Computed values

crystal  symmetry  case  theory  remark  result
cubic MgO  Fm-3m  O recoil, bonded to 6 Mg, 184-atom cell at 0 K, kicked along [-0.24 -0.73 1], 37° from pointing at a bonded neighbour, on a line that passes 0.7 Å from the O atom 2.9 Å ahead, one trajectory after a recoil of 24.8 eV  RPBE on r2SCAN geometries  not checked against measurements  potential energy over the perfect crystal's (at the trajectory's highest frame) 19.11 eV
cubic SiGe  F-43m  Si recoil, bonded to 4 Ge, 144-atom cell at 0 K, kicked about 3° off [-1-1-1], 68° from pointing at a bonded neighbour, on a line that passes 2.1 Å from the Ge atom 4.1 Å ahead, one trajectory after a recoil of 9.95 eV  r2SCAN molecular dynamics  -  potential energy over the perfect crystal's (at 415.33 fs) 7.93 eV